{"formula": "Ba2NiSbO6", "sg": "Fm-3m, no. 225", "case": "Si-for-Sb substitution, 1 in every 4 substituted", "xc": "BLYP", "remark": "doubtful: it includes the strain energy of another functional's geometry", "substitution energy E_sub [eV]": -1.87}